With HSE06-D3(BJ)//r2SCAN+rVV10, we obtain for the reaction [CH3S]* + HfCl4 → Cl* + [CH3S]HfCl3 at a full inhibitor layer of methanethiol (bound by MeSH + OH* → CH3S* + H2O; 3.3 per nm²) on amorphous HfO2 with 6.7 OH per nm² (1.19 nm² cell) (remark: not checked against measurements; in the adsorbed product the ligand only bridges to the surface; one patch of a glass that a learned potential made) a reaction energy with the products still adsorbed, referenced to the separated reactants of -1.37 eV.